Calculated properties

[HSE06 on r2SCAN geometries] cubic GaAs in #216, O on As's site at the As core of the perfect 60° dislocation, Burgers vector 1/2⟨110⟩, line along ⟨110⟩, glide plane (111), core structure: glide set, with a 5/7 ring and a single period, one defect per 16.0 Å of line (remark: not checked against measurements; includes the potential of a charged line, which depends on the cell): ε(+1/-1) − E_VBM,bulk at the core = 0.87 eV